crystal & space group & case & method & surface energy σ [J m⁻²] \\
\hline
tetragonal ZnPt$_2$ScSr & I$\bar{4}$m2, No. 119 & (100)-oriented surface, 10.4 Å thin film & PBEsol & 1.15 \\